Computed values

| Compound | Symmetry | Case | Method | Average DOS within approximately ±0.2 eV of the Fermi level [states/eV per atom] | avg. Fermi velocity v_F [10⁵ m/s] | E_strain [meV/atom] | Mean biaxial stress (tension positive) [GPa] |
|---|---|---|---|---|---|---|---|
| HfTiC | R3m | +1% biaxial strain in the (10-10) plane | GGA-PBE | 0.630 | 3.078 | 2.647 | 2.712 |